First-principles data

Crystal  Symmetry  Theory  Result
Cu4Zn5  No. 139  DFT-r2SCAN  elastic stiffness constant C11 177 GPa; elastic stiffness constant C12 80.2 GPa; elastic stiffness constant C13 128 GPa; elastic stiffness constant C33 134 GPa; elastic stiffness constant C44 91.8 GPa; elastic stiffness constant C66 43.3 GPa
ZrTa4S8  P63/mmc  DFT-r2SCAN  elastic stiffness constant C11 219 GPa; elastic stiffness constant C12 63.6 GPa; elastic stiffness constant C13 50.0 GPa; elastic stiffness constant C33 147 GPa; elastic stiffness constant C44 55.2 GPa
AuInS  No. 14  r2SCAN shifted to the HSE06 gap  refractive index at 589 nm nearly normal to the ab plane 3.18; n (E ∥ b, λ = 589 nm) 4.92; refractive index for 589 nm light polarised at an angle of 5° to the a-axis 4.85
LaRuRh2B  No. 123  DFT-r2SCAN  elastic stiffness constant C11 328 GPa; elastic stiffness constant C12 100 GPa; elastic stiffness constant C13 108 GPa; elastic stiffness constant C33 334 GPa; elastic stiffness constant C44 72.7 GPa; elastic stiffness constant C66 49.3 GPa